Simulation summary

With DD-PBE0 on HSE06 geometries, we obtain for Zr_Hf–Mg_Hf in monoclinic HfO2 (#14) (charge -1, spin 1/2, about C1 symmetry, nucleus: O with 1 Zr at 1.97 Å, 1 Mg at 2.02 Å and 1 Hf at 2.07 Å, 2.77 Å from the atom with the most spin) (remark: this charge is never the stable one) a ¹⁷O isotropic hyperfine coupling constant of -4.97 MHz, a ¹⁷O anisotropic hfi parameter (A∥ − a)/2 of -4.06 MHz, an oxygen-17 quadrupole coupling constant (QCC) of 0.82 MHz and a local spin population from Voronoi analysis of 0.022 electrons.